Computed values

## diamond cubic Si, Re$_{Si}$, charge 0, spin 1/2, about D2d symmetry, nucleus: Re with 4 Si at 2.37 Å, part of the defect and with the most spin
DD-PBE0 on HSE06 geometries results
remark: a mean over unlike nuclei or directions
Voronoi atomic spin population ρ: 0.751 electrons